DFT results

Crystal & Space group & Method & Magnetic moment [μB per atom] \\
\hline
HgGa2S4 & Fd-3m & r2SCAN meta-GGA & 0.0 \\
tetragonal Ba4GeTe2 & No. 122 & r2SCAN meta-GGA & 0.0 \\
BaAu2O4 & I41/a & r2SCAN+rVV10 & 0.0 \\
monoclinic ScGa2O3(OH)3 & No. 8 & r2SCAN+rVV10 & 0.0 \\
orthorhombic PaVB2 & No. 62 & r2SCAN meta-GGA & 0.0 \\
rhombohedral Cu2Au2Sn5 & No. 160 & r2SCAN+rVV10 & 0.0 \\
rhombohedral tungsten(VI) iodide & No. 148 & r2SCAN+rVV10 & 0.0 \\
hexagonal K3AsI & No. 194 & r2SCAN+rVV10 & 0.0 \\
NaAcO2 & R-3m & HSE06 hybrid DFT & 0.0 \\
LiRhSe2 & P-3m1 & r2SCAN meta-GGA & 0.0 \\
monoclinic diantimony trisulfide & No. 12 & r2SCAN meta-GGA & 0.0 \\
hexagonal caesium magnesium bromide & No. 194 & r2SCAN meta-GGA & 0.0 \\
rhombohedral Hf6N & No. 148 & r2SCAN meta-GGA & 0.0 \\
monoclinic Tl2FeIF4 & No. 14 & r2SCAN meta-GGA & 0.0 \\
Sr3In5 & Cmcm & r2SCAN meta-GGA & 0.0 \\
monoclinic PdIBr & No. 4 & HSE06+D3 & 0.0 \\
Pb2O(SO4) & C2/m & r2SCAN meta-GGA & 0.0 \\
cubic Zn4TeI6 & No. 216 & r2SCAN meta-GGA & 0.0 \\
inverse spinel magnesium indate & No. 74 & HSE06 hybrid DFT & 0.0 \\
CuBe2BS4 & I-4 & r2SCAN meta-GGA & 0.0 \\
hexagonal YAuSi & No. 186 & r2SCAN meta-GGA & 0.0 \\
tetragonal Li2Mg2HgCd5 & No. 99 & r2SCAN meta-GGA & 0.0 \\
rhombohedral LiSnSb2 & No. 166 & r2SCAN meta-GGA & 0.0 \\
tetragonal Cs2KSbS4 & No. 121 & r2SCAN+rVV10 & 0.0 \\